At the GW (G₀W₀@r2SCAN) level, BaPbOsO6 (space group P312, no. 149) shows a computed largest gap near EF of 1.211 eV and a computed HOMO-LUMO energy gap ΔEHL of 1.211 eV. According to CAM-B3LYP, Li6TaNb4VCo6Al6 (space group P1, no. 1) has an energy of mixing ΔE_mix (reference states: Li3TaNb2Co3Al3 and Li3Nb2VCo3Al3, both in space group Cc) of 1.898 meV atom⁻¹. At the DFT (LDA) level, substitutional bismuth on the tin site (site 3 of 3) in Ru5Sn7 (space group I4mm, no. 107) (doped with 4.76% bismuth) (remark: doubtful: the average over energy may be far from the value at the Fermi level itself, and can even change the other way) shows an average DOS within approximately ±0.4 eV of the Fermi level of 0.733 states/eV per atom. According to MACE-MPA-0 (machine-learned potential), the neutral arsenic vacancy (site 2 of 2) in Rb2As3 (space group Fmmm, no. 69) (30-atom cell, As-rich growth conditions) has a ΔEf of 0.04 eV. According to r2SCAN+SOC, a (101) slab of beta-MoNi4 (film thickness 6.0 Å) has a vacuum work function of 4.79 eV. According to hybrid DFT (HSE06), Mg2MnCdS2Te2 (space group Cm, no. 8) has a magnetic moment per atom of 0.62 μ_B/atom. According to DFT (PBEsol), Ca2CdPAs (space group Cmc21, no. 36) (remark: doubtful) has an effective mass of electrons of 0.16 m0. At the r2SCAN+SOC level, a (100) slab of Y3Te2Se (space group I4/mmm, no. 139) (film thickness 8.4 Å) shows an average DOS within approximately ±0.2 eV of the Fermi level of 0.678 states/eV per atom. According to HISS, a (100) slab of SrCuMnGe2 (space group I-4m2, no. 119) (film thickness 8.4 Å) (remark: doubtful: it includes the strain energy of another functional's geometry) has a surface formation energy of 1.16 J/m². At the HISS level, a (11-20) slab of SrPdF6 (space group R-3m, no. 166) (film thickness 7.3 Å) shows an electron affinity (EA) of 5.81 eV. At the HSEsol level, a sheet of PtS2 (space group R-3m) (3 layers) shows an electron affinity (EA) of 4.57 eV. According to DFT (PBEsol), GaBAl6N4As4 (space group P1, no. 1) has an average DOS within approximately ±0.4 eV of the Fermi level of 0.052 states/eV per atom and an energy of mixing ΔE_mix (reference states: GaAl3N2As2 and BAl3N2As2, both in space group Cm) of -1.879 meV atom⁻¹. At the rVV10 level, a 2D sheet of SiC (space group R3m, no. 160) (number of layers: 2) (remark: doubtful) shows an E_vac − E_VBM of 4.87 eV. In experiments on SiC (cubic, F-43m), the ionisation energy is 7 eV (photoemission threshold). According to DFT (PBEsol), neutral aluminum on the silicon site in CoAl6Si2 (space group P31m, no. 157) (27-atom supercell) has an average DOS within approximately ±0.4 eV of the Fermi level of 0.270 states/eV per atom. According to r2SCAN+rVV10, MnHgSe2 (space group P63/mmc, no. 194) has an average DOS within approximately ±0.4 eV of the Fermi level of 0.239 states/eV per atom, a spin polarisation near the Fermi level of 57.00 % and a maximum site-projected spin moment of 3.366 μ_B. At the DFT (PBEsol) level, a (100) slab of Ba4SbTe2Br (space group I4/mmm, no. 139) (film thickness 3.4 Å) shows a surface formation energy of 0.36 J/m².